At the PBEsol level, the (100) surface of CaPtH4 (space group Immm) (3.9 Å film) shows a surface energy of 0.5 J/m². At the HSE06 level, the (0 1 0) face of Zr2TiN2 (space group C2/m) (slab thickness = 6.9 Å) (remark: doubtful: it includes the strain energy of another functional's geometry) shows a surface energy of 1.7 J/m².